According to r2SCAN+rVV10, La3AlTiSe7 [P63] has an other spins edge below the valence band top of 1.36 eV and an other spins edge above the conduction band bottom of 0.36 eV.